DFT results

SOGGA11 run on BaMgIn2 (Fm-3m) finished: volume per atom = 32 Å³ per atom